Calculated properties

Formula  Space group  System  Theory  Remark  Result
Ti<sub>2</sub>N<sub>2</sub>S  #36  +2% uniaxial strain along [001], other dimensions held  r2SCAN  -  strain energy E<sub>s</sub> 2.235 meV atom⁻¹; uniaxial stress σ (positive in tension) 2.006 GPa
3R-ScCuO<sub>2</sub>  -  +4.5% biaxial strain in the (11-20) plane, other dimensions held  r2SCAN  -  strain energy E<sub>s</sub> 57.88 meV atom⁻¹; half-trace of the in-plane stress tensor (compression negative) 14.88 GPa
Na<sub>2</sub>NiO<sub>2</sub>  #71  -1.5% biaxial strain in the (100) plane, other dimensions held  MACE-MPA-0 (machine-learned potential)  -  strain energy E<sub>s</sub> 2.364 meV atom⁻¹; half-trace of the in-plane stress tensor (compression negative) -1.917 GPa
Sr<sub>3</sub>Ge<sub>2</sub>O<sub>7</sub>  #139  -3% uniaxial strain along [110]  MACE-MPA-0 (machine-learned potential)  -  strain energy E<sub>s</sub> 8.982 meV atom⁻¹; uniaxial stress σ (positive in tension) -7.804 GPa
PtCu  #5  -3.6% biaxial strain in the (100) plane  PET-OMat-S (machine-learned potential)  -  strain energy E<sub>s</sub> 42.63 meV atom⁻¹; half-trace of the in-plane stress tensor (compression negative) -14.93 GPa
Nb<sub>2</sub>MoWSe<sub>8</sub>  #6  -2% biaxial strain in the (001) plane  r2SCAN+D3(BJ)  -  strain energy E<sub>s</sub> 12.90 meV atom⁻¹; half-trace of the in-plane stress tensor (compression negative) -4.516 GPa
Mo<sub>3</sub>GeSi<sub>5</sub>  #107  -1% biaxial strain in the (110) plane  PET-OMAD-S (machine-learned potential)  -  strain energy E<sub>s</sub> 4.222 meV atom⁻¹; half-trace of the in-plane stress tensor (compression negative) -5.162 GPa
BaAl<sub>2</sub>ZrO<sub>6</sub>  #14  +2.4% biaxial strain in the (001) plane, other dimensions held  PBEsol  -  strain energy E<sub>s</sub> 12.55 meV atom⁻¹; half-trace of the in-plane stress tensor (compression negative) 6.298 GPa
tungsten trisulfide  #221  -0.5% uniaxial strain along [111]  PET-OMat-S (machine-learned potential)  -  strain energy E<sub>s</sub> 0.138 meV atom⁻¹; uniaxial stress σ (positive in tension) -0.320 GPa
Hf<sub>3</sub>NbCN<sub>2</sub>  #44  -0.5% uniaxial strain along [001]  PET-OMAD-S (machine-learned potential)  -  strain energy E<sub>s</sub> 0.351 meV atom⁻¹; uniaxial stress σ (positive in tension) -1.811 GPa
Cu<sub>2</sub>CdGeSe<sub>2</sub>Te<sub>2</sub>  #5  -1.6% biaxial strain in the (010) plane  MACE-MPA-0 (machine-learned potential)  -  strain energy E<sub>s</sub> 2.036 meV atom⁻¹; half-trace of the in-plane stress tensor (compression negative) -0.767 GPa
CZTS  #31  -2.4% biaxial strain in the (010) plane  r2SCAN  -  strain energy E<sub>s</sub> 10.03 meV atom⁻¹; half-trace of the in-plane stress tensor (compression negative) -3.309 GPa
Zn<sub>2</sub>GaMg  #51  +2% uniaxial strain along [001], other dimensions held  MACE-MPA-0 (machine-learned potential)  -  strain energy E<sub>s</sub> 1.536 meV atom⁻¹; uniaxial stress σ (positive in tension) 1.404 GPa
magnetite (iron(II,III) oxide)  -  +4.5% shear strain between [110] and [001]  SevenNet-0 (machine-learned potential)  -  strain energy E<sub>s</sub> -0.306 meV atom⁻¹; stress in shear 1.782 GPa
TiAl3-type Pd<sub>3</sub>In  #139  -1.5% uniaxial strain along [100]  PET-OMat-S (machine-learned potential)  -  strain energy E<sub>s</sub> 0.988 meV atom⁻¹; uniaxial stress σ (positive in tension) -1.164 GPa
MgHg<sub>7</sub>S<sub>4</sub>Se<sub>4</sub>  #156  +1.2% biaxial strain in the (11-20) plane  r2SCAN  -  strain energy E<sub>s</sub> 1.615 meV atom⁻¹; half-trace of the in-plane stress tensor (compression negative) 0.833 GPa
Hf<sub>4</sub>Se<sub>3</sub>Te<sub>5</sub>  -  atomically thin sheet, -0.75% biaxial strain in its plane  r2SCAN  -  strain energy E<sub>s</sub> 1.374 meV atom⁻¹; average in-plane stress σ<sub>2D</sub> (+ tensile, − compressive) -0.547 N/m
La<sub>3</sub>YLu<sub>2</sub>O<sub>9</sub>  #156  -1% biaxial strain in the (10-10) plane  PBEsol  -  strain energy E<sub>s</sub> 0.957 meV atom⁻¹; half-trace of the in-plane stress tensor (compression negative) -0.955 GPa
UPtIn  #189  +4.5% biaxial strain in the (10-10) plane, other dimensions held  SevenNet-l3i5 (machine-learned potential)  -  strain energy E<sub>s</sub> 61.62 meV atom⁻¹; half-trace of the in-plane stress tensor (compression negative) 8.613 GPa
LuBiO<sub>4</sub>  #14  +0.5% uniaxial strain along [001]  PBEsol  -  strain energy E<sub>s</sub> 0.188 meV atom⁻¹; uniaxial stress σ (positive in tension) 0.931 GPa
α-Ga<sub>4</sub>GeO<sub>8</sub>  #12  +3% uniaxial strain along [010]  PBEsol  -  strain energy E<sub>s</sub> 7.990 meV atom⁻¹; uniaxial stress σ (positive in tension) 7.878 GPa
UNi5  F-43m  +1% biaxial strain in the (001) plane  r2SCAN+SOC  -  strain energy E<sub>s</sub> 2.124 meV atom⁻¹; half-trace of the in-plane stress tensor (compression negative) 2.700 GPa
CoPtAl2  P21  +1.5% uniaxial strain along [100], other dimensions held  HSE06  doubtful  strain energy E<sub>s</sub> 2.648 meV atom⁻¹; uniaxial stress σ (positive in tension) 4.071 GPa
Y<sub>6</sub>Ru<sub>4</sub>ZnCd  #123  -2.25% uniaxial strain along [001]  PET-MAD-S 1.6 (machine-learned potential)  -  strain energy E<sub>s</sub> 2.916 meV atom⁻¹; uniaxial stress σ (positive in tension) -2.042 GPa
CaLaPd<sub>2</sub>As<sub>2</sub>  #164  -1.5% biaxial strain in the (0001) plane  SevenNet-l3i5 (machine-learned potential)  -  strain energy E<sub>s</sub> 4.979 meV atom⁻¹; half-trace of the in-plane stress tensor (compression negative) -2.408 GPa
Bi<sub>2</sub>SbTe<sub>3</sub>  #164  -3% uniaxial strain along [0001]  vdW-DF3-opt1  -  strain energy E<sub>s</sub> 3.685 meV atom⁻¹; uniaxial stress σ (positive in tension) -1.115 GPa
87R-silicon carbide  #160  +2.4% biaxial strain in the (0001) plane  r2SCAN+D4  -  strain energy E<sub>s</sub> 22.01 meV atom⁻¹; half-trace of the in-plane stress tensor (compression negative) 13.64 GPa
LuF3  Pm-3m  -1.2% uniaxial strain along [001]  r2SCAN+D4  -  strain energy E<sub>s</sub> 2.628 meV atom⁻¹; uniaxial stress σ (positive in tension) -3.142 GPa
Ti<sub>2</sub>W<sub>10</sub>Al<sub>3</sub>Cu  #42  +4.5% biaxial strain in the (001) plane, other dimensions held  CHGNet 0.3.0 (machine-learned potential)  -  strain energy E<sub>s</sub> 103.1 meV atom⁻¹; half-trace of the in-plane stress tensor (compression negative) 20.64 GPa
LaFeSi<sub>3</sub>  #107  -4.5% uniaxial strain along [110], other dimensions held  MACE-MPA-0 (machine-learned potential)  -  strain energy E<sub>s</sub> 23.93 meV atom⁻¹; uniaxial stress σ (positive in tension) -10.43 GPa
TiNi<sub>5</sub>Cu<sub>2</sub>  #139  +0.8% biaxial strain in the (001) plane  r2SCAN+rVV10  -  strain energy E<sub>s</sub> 0.684 meV atom⁻¹; half-trace of the in-plane stress tensor (compression negative) 1.244 GPa
CaCuFeGe2  I-4m2  -1.2% biaxial strain in the (001) plane  SevenNet-l3i5 (machine-learned potential)  not the ground state  strain energy E<sub>s</sub> 1.611 meV atom⁻¹; half-trace of the in-plane stress tensor (compression negative) -1.261 GPa